Calculated properties

gas-phase electron-impact dissociative ionization BrNO + e⁻ → O⁺ + NBr + 2e⁻ by r2SCAN-D4//ωB97X-D3(BJ) (remark: not checked against measurements) => thermochemical threshold at 0 K 19.25 eV